DFT results

TlTi3C (Pm-3m, #221) was studied in GGA-PBEsol, where its formation energy equals -0.53 eV per atom.